DFT results

harmonic transition-state theory on optB88-vdW//rev-vdW-DF2 predicts that splitting of chemisorbed SiBr2Cl2 into adsorbed SiBrCl2 and a bromine adatom on Si-terminated MoSi2(112) with the tetragonal structure (remark: the same calculation in rev-vdW-DF2 missed its lab check on barriers) has a log10(kf/s⁻¹) at 200 °C of 8.2, a log10(kf/s⁻¹) at 300 °C of 9.0, a log10(kf/s⁻¹) at 400 °C of 9.5, a log10 of the reverse rate coefficient in s⁻¹ per surface site at 300 °C, for unit coverages of the reacting species of -5.0 and a log10 of the reactive sticking coefficient at 300 °C of -3.1.
harmonic transition-state theory on r2SCAN+rVV10//rev-vdW-DF2 predicts that the reaction Al(CH2CHCH2)(N(CH3)2)2* → Al(CH2CHCH2)(N(CH3)2)* + N(CH3)2* on Al/Rh-terminated RhAl(110) (remark: the same calculation in rev-vdW-DF2 missed its lab check on barriers) has a log10(kf/s⁻¹) at 200 °C of 4.9, a log10(kf/s⁻¹) at 300 °C of 6.5, a log10(kf/s⁻¹) at 400 °C of 7.7, a log10 of the reverse rate coefficient in s⁻¹ per surface site at 300 °C, for unit coverages of the reacting species of 6.6 and a log10 of the reactive sticking coefficient at 300 °C of 0.0.
harmonic transition-state theory on optB88-vdW//rev-vdW-DF2 predicts that ZnF* + * → Zn* + F* on Mo(110), with * a surface site (remark: the same calculation in rev-vdW-DF2 missed its lab check on barriers; the saddle is mainly another motion than the bond's breaking) has a log10(kf/s⁻¹) at 200 °C of 12.1, a log10(kf/s⁻¹) at 300 °C of 12.1, a log10(kf/s⁻¹) at 400 °C of 12.2 and a log10 of the reverse rate coefficient in s⁻¹ per surface site at 300 °C, for unit coverages of the reacting species of 9.6.
harmonic transition-state theory on r2SCAN+rVV10//rev-vdW-DF2 predicts that dissociation of adsorbed CH3C(CH2)(CH3)N into CH3C(CH2)CH3* and N* on Si-terminated TaSi2(10-12) (remark: the same calculation in rev-vdW-DF2 missed its lab check on barriers; the surface itself rearranges; the barrier may be far too high, as the path may not begin at the reactant's lowest pose) has a log10(kf/s⁻¹) at 200 °C of 4.7, a log10(kf/s⁻¹) at 300 °C of 6.3, a log10(kf/s⁻¹) at 400 °C of 7.5 and a log10 of the reverse rate coefficient in s⁻¹ per surface site at 300 °C, for unit coverages of the reacting species of 7.8.
harmonic transition-state theory on rev-vdW-DF2 gives the elementary step *RhCl(CO)2 + *H → *Rh(CO)2 + *HCl on the Si-terminated RhSi(011) surface (MnP structure, b < a < c) (remark: this method missed its lab check on barriers) a 200 °C forward rate constant per site at unit coverages, log10(k/s⁻¹) of 0.6, a 300 °C forward rate constant per site at unit coverages, log10(k/s⁻¹) of 3.1, a 400 °C forward rate constant per site at unit coverages, log10(k/s⁻¹) of 4.9 and a log10 of the reverse rate coefficient in s⁻¹ per surface site at 300 °C, for unit coverages of the reacting species of 6.7.
harmonic transition-state theory on RPBE//rev-vdW-DF2 predicts that the H-transfer step from adsorbed CH2C to the Ir(111) surface, CH2C* → CHC* + H* has a log10(kf/s⁻¹) at 200 °C of -1.3, a log10(kf/s⁻¹) at 300 °C of 1.3, a log10(kf/s⁻¹) at 400 °C of 3.1 and a log10 of the reverse rate coefficient in s⁻¹ per surface site at 300 °C, for unit coverages of the reacting species of 6.1.
harmonic transition-state theory on rev-vdW-DF2 gives the reaction W(C6H6)2* + O* → W(cyclo[CCHCHCHCHCH])(C6H6)* + OH* on W(110) (remark: this method missed its lab check on barriers) a 200 °C forward rate constant per site at unit coverages, log10(k/s⁻¹) of -0.5, a 300 °C forward rate constant per site at unit coverages, log10(k/s⁻¹) of 1.7, a 400 °C forward rate constant per site at unit coverages, log10(k/s⁻¹) of 3.3 and a log10 of the reverse rate coefficient in s⁻¹ per surface site at 300 °C, for unit coverages of the reacting species of -26.5.
harmonic transition-state theory on optB88-vdW//rev-vdW-DF2 predicts that the TaN(10-11) surface reaction CH3NH2* → CH3NH* + H* (ε phase, N-terminated slab) (remark: the same calculation in rev-vdW-DF2 missed its lab check on barriers) has a log10(kf/s⁻¹) at 200 °C of 5.5, a log10(kf/s⁻¹) at 300 °C of 6.8, a log10(kf/s⁻¹) at 400 °C of 7.7, a log10 of the reverse rate coefficient in s⁻¹ per surface site at 300 °C, for unit coverages of the reacting species of -3.8 and a log10 of the reactive sticking coefficient at 300 °C of 0.0.